Q: What does HSE06 give for BiF5 (space group #87)?
A: The calculated least direct gap is 4.44 eV, the calculated band gap with spin-orbit coupling is 4.15 eV and the calculated least direct gap with spin-orbit coupling is 4.46 eV.

Q: What does r2SCAN give for LaMgCd2 (space group Fm-3m)?
A: The interband ε2 (0.5 eV) is 3.5, the interband ε2 (0.75 eV) is 11, the interband ε2 (1 eV) is 22, the interband ε2 (1.25 eV) is 31, the interband ε2 (1.5 eV) is 39 and the interband ε2 (2 eV) is 17.

Q: What does r2SCAN give for Zr4Mo2Ga3C3 (space group #15)?
A: The nearest neighbours (Mo–C) is 2.11 Å, the nearest neighbours (Zr–C) is 2.29 Å and the nearest neighbours (Ga–Ga) is 2.67 Å.

Q: What does r2SCAN give for CaLa5Ga6 (space group #65)?
A: The absorption of a small sphere in water (400 to 700 nm) is 16 μm²/μm³ and the absorption of a small sphere in water (700 to 1350 nm) is 3.6 μm²/μm³.

Q: What does r2SCAN give for Sc3CuGa2 (space group #123)?
A: The states at the Fermi level per eV per atom of its element (Sc 3d) is 0.74, the states at the Fermi level per eV per atom of its element (Cu 3d) is 0.17, the states at the Fermi level per eV per atom of its element (Ga 4s) is 0.025 and the states at the Fermi level per eV per atom of its element (Ga 4p) is 0.21.

Q: What does r²SCAN shifted to the HSE06 gap give for Ca2SnO4 (space group P42/ncm)?
A: The refractive index at 589 nm (across c) is 1.87 and the refractive index at 589 nm (along c) is 1.88.

Q: What does r²SCAN+rVV10 give for C8H6EuNO8 (space group P-1)?
A: The electron mass (at 6° from [111]) is 6.7 m_e and the electron mass (at 12° from [10−1]) is 22 m_e.

Task: estimate the r2SCAN result for ZrTi2AuC (space group #123).
Answer: mean interband ε2 from 800 to 2500 nm 20